Computed values

Formula  Theory  Remark  Log10 of the forward rate constant in s⁻¹ (200 °C, per site at unit coverages)  Log10 of the forward rate constant in s⁻¹ (300 °C, per site at unit coverages)  Log10 of the forward rate constant in s⁻¹ (400 °C, per site at unit coverages)  Log10 of the backward rate constant in s⁻¹ (300 °C, per site at unit coverages)
reaction NH* + O* → OH* + N* on Si-terminated C49-TiSi2(021) (axes a < c < b)  harmonic transition-state theory on r2SCAN+rVV10//rev-vdW-DF2  the same calculation in rev-vdW-DF2 missed its lab check on barriers; the barrier may be too low, as DFT didn't follow the whole path  2.5  4.3  5.6  5.6